Computed values

* C<sub>3</sub>H<sub>16</sub>As<sub>2</sub>N<sub>2</sub>O<sub>8</sub> (C2/c): r2SCAN+rVV10 electron density of states mass 0.83 m_e, effective density of conduction states at 300 K 1.9e+19 per cm³, distance to the next conduction band 0.47 eV, hole mass 41 m_e, hole density of states mass 27 m_e, effective density of valence states at 300 K 3.5e+21 per cm³